DFT results

Q: What does WC give for ZnPb$_{3}$Se$_{4}$ (#38)?
A: The hole eff. mass (directional harmonic avg.) is 0.142 mₑ.

Q: What does PBEsol give for PbHgAg$_{2}$Te$_{4}$ (#121)?
A: The ΔH$_{f}$ is -0.05 eV/atom.